Computed values

HSE06 on r²SCAN geometries predicts that an O atom (bonded to 2 In and 2 Zn; 2.76 Å from the defect) at interstitial H (charge -1; as H on metal; nearest metals In at 1.8 Å, In at 2.1 Å, Zn at 3.0 Å, In at 3.1 Å and In at 3.4 Å) in amorphous indium gallium zinc oxide with an atomic ratio of In:Ga:Zn = 4:1:1 (remark: such values missed their lab check; a learned potential made the glass; usually not the lowest form at this charge) has a ¹⁷O QCC (C_Q) of 0.90 MHz.

LAK on r²SCAN geometries predicts that an O atom (bonded to 2 Ga and 1 Zn; 2.78 Å from the defect) at an O vacancy (charge 0; the missing O was bonded to 3 Ga; nearest metals Ga at 1.6 Å, Ga at 1.7 Å, Ga at 2.1 Å, Zn at 2.8 Å and Ga at 3.0 Å) in amorphous oxide of Ga and Zn in the atomic ratio 5:1 (remark: such values missed their lab check; a learned potential made the glass) has a ¹⁷O QCC (C_Q) of -6.03 MHz.

HSE06 on r²SCAN geometries gives an O atom (bonded to 2 In and 1 Ga; 3.03 Å from the defect) at interstitial H (charge -1; as a hydroxyl; nearest metals Ga at 2.3 Å, In at 2.5 Å, Ga at 2.5 Å, In at 2.6 Å and In at 2.9 Å) in amorphous In-Ga-Zn oxide (In:Ga:Zn = 3:2:1) (remark: such values missed their lab check; a learned potential made the glass; metals trap two of the electrons, and in HSE06 such forms are almost never as stable as charge +1; includes a lasting rearrangement of the glass) a ¹⁷O QCC (C_Q) of 5.54 MHz.

LAK on r²SCAN geometries predicts that an O atom (bonded to 1 In and 2 Ga; 2.26 Å from the defect) at interstitial H (charge -1; as a hydroxyl; nearest metals Ga at 2.6 Å, Ga at 2.7 Å, Ga at 2.8 Å, Ga at 2.9 Å and Ga at 3.0 Å) in amorphous oxide of In and Ga in the atomic ratio 1:5 (remark: such values missed their lab check; a learned potential made the glass; metals trap two of the electrons, and in HSE06 such forms are almost never as stable as charge +1; includes a lasting rearrangement of the glass) has a ¹⁷O QCC (C_Q) of 4.50 MHz.

LAK on r²SCAN geometries predicts that an O atom (bonded to 2 Ga and 1 Zn at 1.82 to 1.95 Å) in amorphous Ga-Zn oxide (Ga:Zn = 1:2) (defect-free, quenched sample 3) (remark: such values missed their lab check; a learned potential made the glass) has a ¹⁷O QCC (C_Q) of 4.35 MHz.

r2SCAN predicts that an O atom (bonded to 2 Ga and 1 Zn; 3.30 Å from the defect) at an O vacancy (charge +2; the missing O was bonded to 1 In, 1 Ga and 1 Zn; nearest metals Zn at 2.4 Å, Ga at 2.8 Å, In at 2.9 Å, Ga at 3.1 Å and Ga at 3.2 Å) in amorphous indium gallium zinc oxide with an atomic ratio of In:Ga:Zn = 1:2:1 (remark: such values missed their lab check; a learned potential made the glass) has a ¹⁷O QCC (C_Q) of 4.35 MHz and a η_Q of 0.16.

r2SCAN gives an O atom (bonded to 3 Ga; 2.64 Å from the defect) at an O vacancy holding one H (charge +1; as H on metal; the missing O was bonded to 3 Ga; nearest metals Ga at 1.6 Å, Ga at 2.8 Å, Ga at 3.0 Å, Ga at 3.1 Å and Ga at 3.3 Å) in amorphous Ga2O3 (remark: such values missed their lab check; a learned potential made the glass) a ¹⁷O QCC (C_Q) of 4.96 MHz and a η_Q of 0.55.

HSE06 on r²SCAN geometries gives an O atom (bonded to 1 Ga and 3 Zn; 2.82 Å from the defect) at an O vacancy holding two H (charge +2; as one H on metal and a hydroxyl; the missing O was bonded to 2 Ga and 1 Zn; nearest metals Ga at 1.7 Å, Zn at 2.0 Å, Ga at 2.9 Å, Zn at 3.0 Å and Ga at 3.3 Å) in amorphous oxide of Ga and Zn in the atomic ratio 1:5 (remark: such values missed their lab check; a learned potential made the glass) a ¹⁷O QCC (C_Q) of -3.31 MHz.

LAK on r²SCAN geometries predicts that an O atom (bonded to 3 Ga at 1.85 to 1.87 Å) in amorphous indium gallium zinc oxide with an atomic ratio of In:Ga:Zn = 1:4:1 (defect-free, melt-quenched sample 3) (remark: such values missed their lab check; a learned potential made the glass) has a ¹⁷O QCC (C_Q) of 4.81 MHz.

HSE06 on r²SCAN geometries predicts that an O atom (bonded to 1 In, 1 Ga and 1 Zn; 3.44 Å from the defect) at an O vacancy holding one H (charge -1; as H on metal; the missing O was bonded to 3 In; nearest metals In at 1.7 Å, In at 1.8 Å, In at 2.2 Å, Zn at 3.1 Å and In at 3.2 Å) in amorphous-phase InGaZnO₄ (remark: such values missed their lab check; a learned potential made the glass; it may ionize in a larger cell; metals trap two of the electrons, and in HSE06 such forms are almost never as stable as charge +1) has a ¹⁷O QCC (C_Q) of 5.02 MHz.

LAK on r²SCAN geometries predicts that an O atom (bonded to 4 In at 2.16 to 2.22 Å) in amorphous-phase In₂O₃ (defect-free, melt-quenched sample 6) (remark: such values missed their lab check; a learned potential made the glass) has a ¹⁷O QCC (C_Q) of 1.74 MHz.

r2SCAN gives an O atom (bonded to 2 Ga and 1 Zn; 3.34 Å from the defect) at an O vacancy with one H 2.5 Å away (charge -1; as H on metal; the missing O was bonded to 2 Ga and 2 Zn; the metals nearest to the vacant site are Zn at 1.6 Å, Ga at 2.1 Å, Ga at 2.2 Å, Zn at 2.4 Å and Ga at 3.6 Å) in amorphous oxide of Ga and Zn in the atomic ratio 2:1 (remark: such values missed their lab check; a learned potential made the glass; metals trap two of the electrons) a ¹⁷O QCC (C_Q) of 5.63 MHz and a η_Q of 0.13.

LAK on r²SCAN geometries predicts that an O atom (bonded to 1 Ga and 3 Zn; 3.15 Å from the defect) at an O vacancy (charge 0; the missing O was bonded to 3 In and 1 Zn; nearest metals Zn at 1.9 Å, In at 1.9 Å, In at 2.1 Å, In at 2.3 Å and Ga at 3.3 Å) in amorphous indium gallium zinc oxide with an atomic ratio of In:Ga:Zn = 2:1:3 (remark: such values missed their lab check; a learned potential made the glass) has a ¹⁷O QCC (C_Q) of 2.06 MHz.

HSE06 on r²SCAN geometries predicts that an O atom (bonded to 1 In, 1 Ga and 1 Zn; 3.25 Å from the defect) at interstitial H (charge -1; as a hydroxyl; nearest metals Ga at 2.3 Å, Zn at 2.4 Å, In at 3.0 Å, Ga at 3.1 Å and In at 3.1 Å) in amorphous indium gallium zinc oxide with an atomic ratio of In:Ga:Zn = 1:1:2 (remark: such values missed their lab check; a learned potential made the glass; it may ionize in a larger cell; metals trap two of the electrons, and in HSE06 such forms are almost never as stable as charge +1) has a ¹⁷O QCC (C_Q) of 4.40 MHz.

LAK on r²SCAN geometries predicts that an O atom (bonded to 1 Ga and 2 Zn at 1.79 to 1.96 Å) in amorphous indium gallium zinc oxide with an atomic ratio of In:Ga:Zn = 1:3:6 (defect-free, melt-quenched sample 5) (remark: such values missed their lab check; a learned potential made the glass) has a ¹⁷O QCC (C_Q) of 4.65 MHz.

LAK on r²SCAN geometries predicts that an O atom (neighbours Ga at 1.87 Å (which has 4 O), Ga at 1.93 Å (3 O), Zn at 2.10 Å (4 O); 2.94 Å from the defect) at an O vacancy (charge 0; the missing O was bonded to 2 Ga and 1 Zn; nearest metals Ga at 1.2 Å, Ga at 1.6 Å, Zn at 2.1 Å, Zn at 2.8 Å and Ga at 3.2 Å) in amorphous oxide of Ga and Zn in the atomic ratio 1:1 (remark: such values missed their lab check; a learned potential made the glass) has a ¹⁷O QCC (C_Q) of 3.74 MHz and a η_Q of 0.72.

r2SCAN gives an O atom (bonded to 2 In and 2 Ga; 2.89 Å from the defect) at interstitial H (charge +1; as a hydroxyl; nearest metals Ga at 2.4 Å, Ga at 2.5 Å, Ga at 2.9 Å, Ga at 2.9 Å and In at 3.4 Å) in amorphous indium gallium zinc oxide with an atomic ratio of In:Ga:Zn = 2:3:1 (remark: such values missed their lab check; a learned potential made the glass; the sign means little, as η is near 1) a ¹⁷O QCC (C_Q) of 3.11 MHz and a η_Q of 0.91.

r²SCAN with semicore states predicts that an O atom (bonded to 4 In at 2.14 to 2.15 Å) in amorphous oxide of In and Ga in the atomic ratio 3:1 (defect-free, melt-quenched sample 6) (remark: such values missed their lab check; a learned potential made the glass) has a ¹⁷O QCC (C_Q) of -2.01 MHz.

LAK on r²SCAN geometries predicts that an O atom (bonded to 1 In and 3 Zn; 3.56 Å from the defect) at an O vacancy (charge +2; the missing O was bonded to 1 In and 4 Zn; nearest metals Zn at 2.0 Å, Zn at 2.1 Å, Zn at 2.3 Å, In at 2.4 Å and Zn at 3.0 Å) in amorphous oxide of In and Zn in the atomic ratio 1:3 (remark: such values missed their lab check; a learned potential made the glass; includes a lasting rearrangement of the glass) has a ¹⁷O QCC (C_Q) of 2.74 MHz.

r2SCAN predicts that an O atom (bonded to 1 In and 2 Ga; 3.72 Å from the defect) at interstitial H (charge -1; as a hydroxyl; nearest metals Ga at 2.5 Å, In at 2.7 Å, Ga at 2.8 Å, Ga at 3.0 Å and In at 3.1 Å) in amorphous In-Ga oxide (In:Ga = 1:2) (remark: such values missed their lab check; a learned potential made the glass; metals trap two of the electrons, and in HSE06 such forms are almost never as stable as charge +1) has a ¹⁷O QCC (C_Q) of 5.62 MHz and a η_Q of 0.20.

HSE06 on r²SCAN geometries gives an O atom (bonded to 2 In and 2 Zn; 2.88 Å from the defect) at interstitial H (charge -1; as H on metal; nearest metals In at 1.9 Å, Zn at 2.0 Å, In at 2.2 Å, In at 3.0 Å and In at 3.4 Å) in amorphous oxide of In and Zn in the atomic ratio 1:1 (remark: such values missed their lab check; a learned potential made the glass; usually not the lowest form at this charge; includes a lasting rearrangement of the glass; the sign means little, as η is near 1) a ¹⁷O QCC (C_Q) of -3.29 MHz.

LAK on r²SCAN geometries gives an O atom (bonded to 1 In and 3 Zn; 2.67 Å from the defect) (the lower in coupling of 2 such) at an O vacancy with one H 4.2 Å away (charge -1; as H on metal; the missing O was bonded to 4 Zn; the metals nearest to the vacant site are Zn at 1.5 Å, Zn at 1.7 Å, In at 2.1 Å, Zn at 2.7 Å and Zn at 3.3 Å) in amorphous indium gallium zinc oxide with an atomic ratio of In:Ga:Zn = 1:1:4 (remark: such values missed their lab check; a learned potential made the glass; it may ionize in a larger cell; metals trap two of the electrons, and in HSE06 such forms are almost never as stable as charge +1) a ¹⁷O QCC (C_Q) of 1.52 MHz.

LAK on r²SCAN geometries predicts that an O atom (bonded to 4 In; 3.94 Å from the defect) at interstitial H (charge -1; as H on metal; nearest metals In at 1.8 Å, In at 2.6 Å, In at 2.9 Å, In at 3.0 Å and In at 3.1 Å) in amorphous indium gallium zinc oxide with an atomic ratio of In:Ga:Zn = 10:1:1 (remark: such values missed their lab check; a learned potential made the glass; the structure isn't a minimum in HSE06; usually not the lowest form at this charge) has a ¹⁷O QCC (C_Q) of 1.55 MHz.

r2SCAN gives an O atom (bonded to 1 In and 2 Ga; to 2 In and 2 Ga without the defect; 2.50 Å from the defect) at an O vacancy holding one H (charge -1; as H on metal; the missing O was bonded to 2 In and 1 Ga; nearest metals Ga at 1.5 Å, In at 2.0 Å, In at 2.6 Å, In at 3.2 Å and Ga at 3.2 Å) in amorphous oxide of In and Ga in the atomic ratio 2:1 (remark: such values missed their lab check; a learned potential made the glass; it may ionize in a larger cell; metals trap two of the electrons, and in HSE06 such forms are almost never as stable as charge +1; the sign means little, as η is near 1) a ¹⁷O QCC (C_Q) of 3.89 MHz and a η_Q of 0.98.